| Formula | Case | Theory | Remark | Bond dissociation energy at 0 K [eV] |
|---|---|---|---|---|
| gas-phase dissociation AlCl(OtBu) → AlCl + OtBu | - | r2SCAN-D4//ωB97X-D3(BJ) | not checked against measurements | 3.05 |
| gas-phase dissociation APTES → Si(OEt)3 + NH2CH2CH2CH2 | parent molecule: (3-aminopropyl)triethoxysilane | B2GP-PLYP-D3(BJ)//ωB97X-D3(BJ) | not checked against measurements | 3.96 |
| gas-phase SbBr homolysis to Sb and Br | - | CCSD(T)//ωB97X-D3(BJ) | not checked against measurements | 2.47 |
| MoCl + Cl channel of gas-phase MoCl₂ dissociation | - | ωB97M-V//ωB97X-D3(BJ) | not checked against measurements | 3.94 |
| the gas-phase dissociation InPhCl2 → InPhCl + Cl | - | PBE0-D3(BJ)//ωB97X-D3(BJ) | not checked against measurements | 3.89 |
| gas-phase Ni(CO)₃(OH₂) fragmentation yielding Ni(CO)₂(OH₂) and CO | - | PBE0-D3(BJ)//ωB97X-D3(BJ) | not checked against measurements | 1.14 |
| Si(OH)₂ + F channel of gas-phase SiF(OH)₂ dissociation | - | CCSD(T)//ωB97X-D3(BJ) | not checked against measurements | 4.54 |
| dissociation of gaseous Si(CF₃) into Si and CF₃ | - | r2SCAN-D4//ωB97X-D3(BJ) | not checked against measurements | 2.66 |
| gas-phase Al(CF₃)Cl₂ fragmentation yielding AlCl₂ and CF₃ | - | CCSD(T)//ωB97X-D3(BJ) | not checked against measurements | 3.31 |
| gas-phase Ir(NH₂)₃ fragmentation yielding Ir(NH₂)₂ and NH₂ | - | B2GP-PLYP-D3(BJ)//ωB97X-D3(BJ) | not checked against measurements; includes a large, rough spin-orbit shift | 3.49 |
| the gas-phase dissociation SiCpMe → SiCp + CH3 | - | B2GP-PLYP-D3(BJ)//ωB97X-D3(BJ) | not checked against measurements | 2.90 |
| gas-phase dissociation Mo(iPrCp)2H → Mo(iPrCp)2 + H | - | ωB97M-V//ωB97X-D3(BJ) | not checked against measurements | 2.62 |
| gas-phase dissociation Zn(NEtMe)2 → Zn(NEtMe) + NEtMe | - | B2GP-PLYP-D3(BJ)//ωB97X-D3(BJ) | not checked against measurements | 3.07 |
| VOF₂ + F channel of gas-phase VOF₃ dissociation | - | B2GP-PLYP-D3(BJ)//ωB97X-D3(BJ) | not checked against measurements | 5.24 |
| gas-phase dissociation ZnH(tBu) → ZnH + tBu | - | PBE0-D3(BJ)//ωB97X-D3(BJ) | not checked against measurements | 2.34 |
| gas-phase dissociation Mo(C2Me2)(CO)4 → Mo(C2Me2)(CO)3 + CO | C2Me2: 2-butyne | B2GP-PLYP-D3(BJ)//ωB97X-D3(BJ) | not checked against measurements | 1.77 |
| gas-phase dissociation SnCl2(NEt2) → SnCl2 + NEt2 | - | ωB97M-V//ωB97X-D3(BJ) | not checked against measurements | 1.05 |
| PtCl₃ + Cl channel of gas-phase PtCl₄ dissociation | - | B2GP-PLYP-D3(BJ)//ωB97X-D3(BJ) | not checked against measurements | 1.94 |
| gas-phase dissociation GeHMe3 → GeMe3 + H | - | r2SCAN-D4//ωB97X-D3(BJ) | not checked against measurements | 3.51 |
| gas-phase dissociation CoCp(CO)(PH3) → CoCp(PH3) + CO | - | B2GP-PLYP-D3(BJ)//ωB97X-D3(BJ) | not checked against measurements | 2.45 |
| gas-phase dissociation Rh(iPr-amd)(CO) → Rh(iPr-amd) + CO | iPr-amd: N,N'-diisopropylacetamidinato | PBE0-D3(BJ)//ωB97X-D3(BJ) | not checked against measurements; a ground state's spin is unsure | 2.52 |
| gas-phase dissociation HfCp(NH2) → Hf(NH2) + Cp | - | ωB97M-V//ωB97X-D3(BJ) | not checked against measurements; spin-contaminated | 4.32 |
| the gas-phase dissociation GaF3(NHMe2) → GaF2(NHMe2) + F | - | ωB97M-V//ωB97X-D3(BJ) | not checked against measurements | 5.66 |
| the gas-phase dissociation HfCl(OMe)2 → Hf(OMe)2 + Cl | - | ωB97M-V//ωB97X-D3(BJ) | not checked against measurements | 5.01 |
| gas-phase dissociation W(NtBu)2(NMe2) → W(NtBu)(NMe2) + NtBu | - | B2GP-PLYP-D3(BJ)//ωB97X-D3(BJ) | not checked against measurements; a ground state's spin is unsure | 6.22 |
| gas-phase dissociation SnMe3(OSiMe3) → SnMe2(OSiMe3) + CH3 | - | PBE0-D3(BJ)//ωB97X-D3(BJ) | not checked against measurements | 2.87 |
| WH + O channel of gas-phase W(O)H dissociation | - | PBE0-D3(BJ)//ωB97X-D3(BJ) | not checked against measurements | 6.91 |
| RuBr(CO) + Br channel of gas-phase RuBr₂(CO) dissociation | - | r2SCAN-D4//ωB97X-D3(BJ) | not checked against measurements; a ground state's spin is unsure | 3.20 |
| gas-phase dissociation Mo(cod)(CO)3 → Mo(CO)3 + cod | cod: 1,5-cyclooctadiene | ωB97M-V//ωB97X-D3(BJ) | not checked against measurements | 2.30 |
| WS₂ + O channel of gas-phase WOS₂ dissociation | - | ωB97M-V//ωB97X-D3(BJ) | not checked against measurements; a ground state's spin is unsure | 6.36 |
| the gas-phase dissociation InHFCl → InFCl + H | - | CCSD(T)//ωB97X-D3(BJ) | not checked against measurements | 2.91 |
| gas-phase dissociation GaH(OtBu) → GaH + OtBu | - | B2GP-PLYP-D3(BJ)//ωB97X-D3(BJ) | not checked against measurements | 2.56 |